{"compound": "amorphous 2:1:2 indium-gallium-zinc oxide", "system": "O atom (bonded to 2 In and 2 Zn; 3.69 Å from the defect) at an O vacancy (charge +2; the missing O was bonded to 1 In and 2 Ga; nearest metals Ga at 2.6 Å, In at 2.7 Å, Ga at 2.8 Å, Zn at 3.3 Å and Ga at 3.3 Å)", "method": "DFT-r2SCAN", "remark": "such values missed their lab check; a learned potential made the glass", "¹⁷O QCC (C_Q) [MHz]": -2.98, "electric field gradient asymmetry parameter": 0.59}
{"compound": "water molecule taken up intact or as two OH groups by an amorphous oxide of indium, gallium and zinc in the atomic ratio 3:2:1", "system": "at a site beside a void where it rests at charge 0 as two hydroxyls, with O bonded to Zn at 2.08 Å, In at 2.13 Å, In at 2.25 Å, and O bonded to In at 2.13 Å, In at 2.46 Å, Fermi level at the conduction band minimum, against water vapour", "method": "DFT-r2SCAN", "remark": "a learned potential made the glass; not checked against measurements, and a related check on crystals missed; without dispersion; one site in one model", "formation energy in charge state 0 [eV]": -0.63}
{"compound": "HfO2", "space_group": "Pca21", "system": "F on O's site next to a vacancy of O, in the lowest form on its migration path", "method": "DFT-PBEsol", "remark": "the pair may not be bound; a rival form or path lies close; not checked against measurements", "lowest principal elastic dipole moment at charge +3 and EF = Ev (positive sign: defect expands the lattice) [eV]": -3.7, "P2 (principal elastic dipole components ordered P1 ≤ P2 ≤ P3, positive = expansive), q = +3, EF = E_VBM [eV]": 4.4, "largest eigenvalue of the defect force-dipole tensor at charge +3, with the Fermi level at the valence band edge (positive when the defect expands the lattice) [eV]": 6.9}
{"compound": "wurtzite AlN with Y on 16.7% of the cation sites", "system": "(0001) film at -2% biaxial strain, one quasi-random Al40Y8N48 cell, uniform polarization reversal through the layered hexagonal structure", "method": "DFT (LDA)", "Ps = ΔP/2 along the c axis [μC cm⁻²]": 132.3}
{"compound": "bare W(110)", "system": "tetrakis(dimethylamido)hafnium adsorbed on a full inhibitor layer of diethyl sulfide (bound by Et2S → C2H5S* + C2H5*; 2.7 per nm²), 1.48 nm² cell, gas at 10 Pa", "method": "transition-state theory on rev-vdW-DF2//r2SCAN+rVV10", "remark": "not checked against measurements; with estimated vibrations", "log₁₀ of the equilibrium fractional surface coverage of the undissociated molecule at 250 °C, reactions excluded": -10.0}
{"compound": "sinoite (disilicon dinitride oxide)", "system": "V(Si)-V(O), charge -3, spin 1/2, about C1 symmetry, nucleus: Si with 3 N at 1.74 to 1.76 Å, with the most spin", "method": "DFT-HSE06", "site spin magnetisation (Voronoi-cell integration) [electrons]": 0.682, "atomic s spin population ρs (PAW sphere) [electrons]": 0.121, "net p-electron spin within the atom's projector augmented-wave sphere [electrons]": 0.176, "Nd↑ − Nd↓ in the atom's PAW sphere [electrons]": 0.010}
{"compound": "addition reaction MoOCl3 + H2O → Mo(OH)2Cl3 in the gas phase", "method": "transition-state theory with Eckart tunneling on PBE0-D3(BJ)//ωB97X-D3(BJ)", "remark": "not checked against measurements; may be far slower at low pressure", "log₁₀ of the rate coefficient in cm³ molecule⁻¹ s⁻¹ at 100 °C in the high-pressure limit": -23.5, "log₁₀ of the rate coefficient in cm³ molecule⁻¹ s⁻¹ at 200 °C in the high-pressure limit": -21.7, "log₁₀ of the rate coefficient in cm³ molecule⁻¹ s⁻¹ at 300 °C in the high-pressure limit": -20.3, "log₁₀ of the rate coefficient in cm³ molecule⁻¹ s⁻¹ at 400 °C in the high-pressure limit": -19.3}
{"compound": "a-Al2O3 (7.2 OH/nm²)", "system": "reaction O-[C4H12NSi]* + AlMe3 → O-AlMe2* + [C4H12NSi]Me (AlMe3 = trimethylaluminium) at a full inhibitor layer of bis(dimethylamino)dimethylsilane (bound by SiMe2(NMe2)2 + H* → SiC4H12N* + C2H7N; 1.8 per nm²), less one molecule per cell,, 1.11 nm² cell", "method": "rev-vdW-DF2//r2SCAN+rVV10", "remark": "not checked against measurements; from a constrained structure, not a true saddle; one patch of a glass that a learned potential made; other bonds change too; the slab has a lower form", "transition-state energy relative to the separated reactants [eV]": -0.22, "activation barrier from the adsorbed state [eV]": 1.36}